GGA-PBEsol run on zinc-blende InSb (F-43m), biaxial ε_∥ = +4.5%, (111) plane finished: strain-induced change in total energy = 34.48 meV/atom, average of the two in-plane principal stresses (tension taken as positive) = 3.232 GPa